Simulation summary

HSE06-D3//r2SCAN+rVV10 predicts that RuCp2 adsorbed on Si0.5Ge0.5(100), with OH on each dimer's Si and H on its Ge, on alternate sides of the row (adsorbed without dissociation, 0.82/nm²) (remark: not checked against measurements; one random arrangement of the alloy) has an adsorption energy (negative if bound) of -0.88 eV. ωB97M-V//r2SCAN+rVV10 gives pyridine adsorbed on aminated monoclinic HfO2(001), with 3.8 bridging NH2 and 3.8 bridging OH per nm² (adsorbed without dissociation, 0.95/nm²) (remark: not checked against measurements; the surface is metastable, as it has a lower form) an adsorption energy (negative if bound) of -0.93 eV. rev-vdW-DF2//r2SCAN+rVV10 gives SF<sub>6</sub> adsorbate on NH<sub>2</sub>/NH-terminated β-Si<sub>3</sub>N<sub>4</sub>(0001) (6.0 NH<sub>2</sub> nm⁻², 6.0 NH nm⁻²) (adsorbed without dissociation, 0.67/nm²) (remark: not checked against measurements) an adsorption energy (negative if bound) of -0.19 eV. r2SCAN+rVV10 gives butanal adsorbed on amorphous SiO2 with 4.1 F per nm² (coverage 0.69 per nm², intact) (remark: not checked against measurements; one small patch, and a learned potential made the glass; the surface is metastable, as it has a lower form; at best metastable, as a reacted form is lower in r2SCAN+rVV10) an adsorption energy (negative if bound) of -0.68 eV. HSE06-D3//r2SCAN+rVV10 predicts that H<sub>2</sub> on the wurtzite ZnO(10-10) facet, hydroxylated with 3.0 terminal and 3.0 bridging OH per nm² and carrying 3.0 H<sub>2</sub>O per nm² (adsorbed without dissociation, 0.75/nm²) (remark: not checked against measurements) has an adsorption energy (negative if bound) of -0.10 eV. HSE06-D3//r2SCAN+rVV10 predicts that aniline adsorbed on bare Si(100), with buckled dimers (p(2×2)) (adsorbed without dissociation, 0.85/nm²) (remark: the same calculation in r2SCAN+rVV10 missed its lab check) has an adsorption energy (negative if bound) of -2.28 eV. rev-vdW-DF2 predicts that Si2H6 adsorbed on Mo(110) precovered with 10.7 F per nm² (1.12 nm² cell) (remark: this method missed its lab check on clean surfaces; the layer rearranges into a higher form than its reference, and a lower one may exist; an adsorbed state may be short-lived; it may split as it lands; the layer has a lower arrangement that the search missed) has an adsorption energy (negative if bound) of -0.61 eV. r2SCAN+rVV10 predicts that In(NMe2)3 adsorbed on bare Cu(111) (adsorbed without dissociation, 0.67/nm²) (remark: this method missed its lab check; counts from the monomer, though the vapour can be largely dimers) has an adsorption energy (negative if bound) of -3.15 eV. r2SCAN+rVV10//rev-vdW-DF2 predicts that CH<sub>3</sub>CH(CH<sub>3</sub>)CH<sub>3</sub> adspecies on the Al termination of CuAl<sub>2</sub>(001) (theta phase) (remark: the same calculation in rev-vdW-DF2 missed its lab check) has an adsorption energy (negative if bound) of -0.33 eV and a formation energy (against CH4(g) and H2(g)) of 1.82 eV. r2SCAN+rVV10 predicts that SiHMe3 adsorbed on hydroxylated monoclinic ZrO2(-111), with 4.5 bridging OH per nm² (coverage 0.75 per nm², intact) (remark: not checked against measurements) has an adsorption energy (negative if bound) of -0.70 eV. HSE06-D3//r2SCAN+rVV10 gives O<sub>3</sub>-adsorbed slab of hydroxylated β-Ga<sub>2</sub>O<sub>3</sub>(010) with 5.8 terminal OH and 5.8 bridging OH per nm² (adsorbed without dissociation, 0.73/nm²) (remark: not checked against measurements) an adsorption energy (negative if bound) of -0.17 eV. ωB97M-V//r2SCAN+rVV10 predicts that acetylacetone (enol) adsorbed on Ge(100)-(2×1), with one OH and one H on each dimer, and every OH on the same side of the row (coverage 0.78 per nm², intact) (remark: not checked against measurements) has an adsorption energy (negative if bound) of -0.71 eV. RPBE//rev-vdW-DF2 predicts that CH2CNH adsorbed on Si-terminated IrSi(011) (axes b < a < c) (remark: the same calculation in rev-vdW-DF2 missed its lab check) has an adsorption energy (negative if bound) of -1.64 eV and a formation energy (against CH4(g), NH3(g) and H2(g)) of 2.79 eV. r2SCAN+rVV10 predicts that trisilylamine adsorbed on bare MgO(100) (adsorbed without dissociation, 0.71/nm²) (remark: not checked against measurements; at best metastable, as a reacted form is lower in r2SCAN+rVV10) has an adsorption energy (negative if bound) of -1.26 eV. rev-vdW-DF2//r2SCAN+rVV10 predicts that HNMe2 adsorbed on a free monolayer of WS2 (coverage 0.72 per nm², intact) (remark: not checked against measurements) has an adsorption energy (negative if bound) of -0.37 eV. RPA+rSE@PBEsol//r2SCAN+rVV10 predicts that NH<sub>3</sub> precursor or reactant on an unpassivated α-Al<sub>2</sub>O<sub>3</sub>(0001) surface (adsorbed without dissociation, 0.73/nm²) has an adsorption energy (negative if bound) of -1.77 eV.